Calculated properties

PBEsol predicts that a neutral In vacancy (V_{In}) (site 1 of 2) in triclinic In2AlBSb4 (space group P1) (calculated in a cell of 32 atoms) has an electronic density of states near the Fermi level (within about 0.4 eV) of 0.253 states/eV per atom. SOGGA gives a neutral Np vacancy (V_{Np}) in CsCl-type NpAs (calculated in a cell of 32 atoms) (remark: doubtful) an electronic density of states near the Fermi level (within about 0.4 eV) of 2.540 states/eV per atom, a spin polarization near the Fermi level of 71.60 %, a net spin magnetisation per cell of 52.16 μB and a maximum atom-resolved spin moment of 3.713 μB.